First-principles data

- F/Si₀.₅Ge₀.₅(100)-p(2×2) (buckled dimers) at 9.8 F nm⁻², from the clean surface, 1.23 nm² slab cell: r2SCAN+rVV10 (remark: a rebuilt layer, which a real surface needn't reach; one random arrangement of the alloy) average Bader atomic charge before the modification, for lifted surface Si bonded to 3 of the added F 0.03 e